With r2SCAN+rVV10, we obtain for polar o-Hf₀.₅Zr₀.₅O₂ with 3.12% of the cations replaced by Ba and 1.56% of the O sites left vacant as compensation ((111) film, +3% biaxial strain, Zr₁₆Hf₁₅BaO₆₃ SQS cell, homogeneous polarization switching with polar and spacer layers interchanged) a volume per cation site (TS) of 36.22 Å^3 and a calculated energy band gap (at the transition state) of 4.3 eV.
Calculations on rock salt-type AlN:Mg,Ge (25% Mg, 25% Ge, relative to all cations) (cell and ions relaxed to zero stress, single Al₂₄Mg₁₂Ge₁₂N₄₈ SQS cell) with r2SCAN+rVV10 yield a volume per cation of 17.61 Å^3.
Calculations on layered hexagonal (held flat) GaN with Mg on 16.7% of the cation sites and Hf on 16.7% of the cation sites (clamped to the wurtzite phase's (0001) plane at +2% biaxial strain, one quasi-random Ga32Mg8Hf8N48 cell) with r2SCAN+rVV10 yield a volume per cation of 22.88 Å^3, a c/a ratio of 1.414 and a σ_in-plane, mean (+ tensile, − compressive) of -9.7 GPa.
With r2SCAN+rVV10, we obtain for w-Al₀.₇₅Sc₀.₂₅N with 6.25% Hf and 2.08% compensating vacancies on the cation sublattice ((0001) film, 0% biaxial strain, Al₃₂Sc₁₂Hf₃N₄₈ SQS cell, homogeneous polarization switching via the h-BN-like structure) a volume per cation site (TS) of 20.85 Å^3, a saddle-point c/a ratio of 1.373 and a calculated energy band gap (at the transition state) of 2.0 eV.
With r2SCAN+rVV10, we obtain for Ca,Ta-codoped polar orthorhombic HfO₂ (Pca2₁) with 3.12% Ca and 6.25% Ta on the cation sites (0 GPa, one Hf₂₉Ta₂CaO₆₄ quasirandom supercell, spatially uniform +P to −P switching, tetragonal pathway) a volume per cation site (TS) of 33.21 Å^3 and a calculated energy band gap (at the transition state) of 4.4 eV.
Calculations on polar o-HfO₂ with 6.25% of the cations replaced by Sc and 1.56% of the O sites left vacant as compensation ((111) film under +3% biaxial strain, one quasirandom Hf₃₀Sc₂O₆₃ supercell, lowest of the unconstrained polarization-reversal paths found, 32 f.u. reversed) with r2SCAN+rVV10 (remark: the saddle is unconfirmed) yield a volume per cation site (TS) of 33.81 Å^3 and a calculated energy band gap (at the transition state) of 4.4 eV.
With r2SCAN+rVV10, we obtain for polar orthorhombic (Pca21) ZrO2 with In on 6.25% of the cation sites and compensating vacancies on 1.56% of the O sites ((111) film at +2% biaxial strain, one quasi-random Zr30In2O63 cell, uniform polarization reversal with oxygen crossing the cation planes, through Pbcm) a volume per cation site (TS) of 34.39 Å^3 and a calculated energy band gap (at the transition state) of 3.8 eV.